Task: estimate the rev-vdW-DF2//r²SCAN+rVV10 result for the reaction O-[C3H9Si]* + Hf(NMe2)4 → O-Hf(NMe2)3* + [C3H9Si]NMe2 (Hf(NMe2)4 = tetrakis(dimethylamido)hafnium) at a full inhibitor layer of (dimethylamino)trimethylsilane (bound by SiMe3(NMe2) + H* → SiC3H9* + C2H7N; 2.5 per nm²), less one molecule per cell, on amorphous HfO₂ with 6.7 OH/nm² (simulation cell cross-section 1.19 nm²) (remark: not checked against measurements; from a constrained structure, not a true saddle; one patch of a glass that a learned potential made; other bonds change too).
Answer: TS energy relative to separated reactants 0.65 eV and activation barrier from the adsorbed state 1.55 eV

Task: estimate the RPBE//r²SCAN+rVV10 result for the reaction CoCp(CO)2 → C7H4CoO2* + H* (by C-H scission; CoCp(CO)2 = dicarbonyl(cyclopentadienyl)cobalt) on bare W(110) (1.13 nm² cell) (remark: r2SCAN+rVV10 missed its lab check on barriers).
Answer: TS energy relative to separated reactants -1.32 eV

Q: What does rev-vdW-DF2//r²SCAN+rVV10 give for the reaction Mo(CO)6 → Mo(CO)5* + CO at a full inhibitor layer of acetic acid (bound by AcOH + OH* → C2H3O2* + H2O; 3.4 per nm²) on amorphous SiO2 with 4.1 OH per nm² (1.45 nm² cell) (remark: not checked against measurements; one patch of a glass that a learned potential made; the slab has a lower form)?
A: The TS energy relative to separated reactants is 0.97 eV, the activation barrier from the adsorbed state is 1.52 eV, the transition-state destabilization by the inhibitor (positive if raised), inhibited minus uninhibited surface at their respective best sites is 0.45 eV, the reaction energy from the separated reactants to the adsorbed products is 0.65 eV and the reaction energy from the separated reactants to the separated products is 0.83 eV.

Task: estimate the r²SCAN+rVV10 result for the reaction Ru(EtCp)* + H2 → RuH* + EtCpH on a-Ta₂O₅ (4.7 OH/nm²) after the reaction O-H* + Ru(EtCp)2 → O-Ru(EtCp)* + EtCpH (simulation cell cross-section 1.27 nm²) (remark: not checked against measurements; a lower path may exist; one patch of a glass that a learned potential made; the saddle covers only part of the step; the slab has a lower form).
Answer: TS energy relative to separated reactants 0.85 eV

Task: estimate the rev-vdW-DF2 on r²SCAN+rVV10 geometries result for the reaction Si-O + H2O → Si-OH + H-O of one molecule with one Si-O bond in a-CaMgSi₂O₆ (minimum from a search over such bonds) (remark: barely checked against measurements; a learned potential made the glass; probably about 0.2 eV too low, to judge by coupled cluster on molecules; the search is unsure in glasses with a metal).
Answer: transition state energy ETS (referenced to the free gas and pristine glass) -0.12 eV

Q: What does ωB97M-V//r²SCAN+rVV10 give for the reaction N-H* + Ru(EtCp)2 → N-Ru(EtCp)* + EtCpH (Ru(EtCp)2 = bis(ethylcyclopentadienyl)ruthenium) at a full inhibitor layer of HCOOH (bound by HCOOH + NH2* → CHO2* + NH3; 4.3 per nm²), less one molecule per cell, on amorphous Si₃N₄ surface with 4.3 NH₂ nm⁻² and 4.3 NH nm⁻² (simulation cell cross-section 1.16 nm²) (remark: not checked against measurements; an unconfirmed saddle; its edge-sharing tetrahedra may be unusually reactive; one patch of a glass that a learned potential made; the slab has a lower form)?
A: The TS energy relative to separated reactants is 2.18 eV and the transition-state destabilization by the inhibitor (positive if raised), inhibited minus uninhibited surface at their respective best sites is 0.19 eV.

Q: What does r²SCAN+rVV10 give for the reaction O-[C10H23Si]* + MoCl5 → O-MoCl4* + [C10H23Si]Cl at a full inhibitor layer of (dimethylamino)dimethyl(octyl)silane (bound by SiMe2(nOct)(NMe2) + H* → SiC10H23* + C2H7N; 2.7 per nm²), less one molecule per cell, on amorphous Al₂O₃ with 7.2 OH/nm² (simulation cell cross-section 1.11 nm²) (remark: not checked against measurements; an unconfirmed saddle; energies may be too low, as the slab itself rearranged; one patch of a glass that a learned potential made; the slab has a lower form)?
A: The TS energy relative to separated reactants is 0.15 eV and the activation barrier from the adsorbed state is 1.01 eV.

Task: estimate the r²SCAN+rVV10 result for the reaction O-H* + MoCl5 → O-MoCl4* + HCl at a full inhibitor layer of 3-hexyne (bound by hexyne + H* → C6H11*; 2.7 per nm²), less one molecule per cell, on amorphous TiO₂ with 4.1 OH/nm² (simulation cell cross-section 1.46 nm²) (remark: not checked against measurements; an unconfirmed saddle; its electronic state is in doubt; one patch of a glass that a learned potential made).
Answer: TS energy relative to separated reactants -0.33 eV, activation barrier from the adsorbed state 1.11 eV and transition-state destabilization by the inhibitor (positive if raised), inhibited minus uninhibited surface at their respective best sites 0.65 eV